Computed values

1. hexagonal tungsten trioxide in P6/mmm: LDA computed smallest valence-to-conduction band gap at the same k-point 1.365 eV [expt.: WO3 (P21/c): smallest direct gap = 3.5 eV (direct optical gap, photoelectrochemical)]